BaMn$_{3}$As$_{3}$ (space group P6$_{3}$/m) was studied in PBEsol, where its cell volume per atom equals 18.9 Å³/atom.

Within PET-MAD-S 1.6 (machine-learned potential), LaYAl$_{2}$ (space group P4/mmm) is found to have a cell volume per atom of 25.5 Å³/atom.

Within HSE06, MgZn$_{2}$Se$_{2}$Te (space group Cm) is found to have a cell volume per atom of 26.1 Å³/atom.

Within HSE06+D3(BJ), Sb4SeSTe4 (space group Pm) is found to have a cell volume per atom of 28.3 Å³/atom.